DFT-HSE06 gives CaGa₄O₇ [C2/c] (under +4.5% shear between [100] and [010]) (remark: doubtful: the cell may not be fully relaxed) a computed smallest direct gap of 4.433 eV.
DFT-HSE06 gives CaScS₂ [R3̄m] a bulk modulus of 82 GPa.
DFT-PBEsol gives Ru₄Fe₂NiAl₇ [C2/m] (remark: without LO-TO splitting) a top optical phonon of 378 cm⁻¹.
HISS gives Fe7Ni3 [C2/m] a computed band gap of 0.00 eV.
DFT (LDA) predicts that SrCrS₂ [P4/nmm] has a volume of 20.4 Å³ per atom.
HLE16 gives HgInAsSe [R3m] (remark: doubtful: so small a gap may close between the k-points) a median energy of the optical transitions of 2.842 eV.
WC gives Ag₂Se₃ [Fdd2] a computed band gap of 0.00 eV.
HSE06+BSE predicts that SrPbMo₂O₈ [I4̄] (uniaxial strain ε = +1.6% along [001]) has a binding energy of the lowest direct exciton of 1.124 eV, an energy of the lowest bright exciton of 3.707 eV and a refractive index at 589 nm with excitons of 2.260.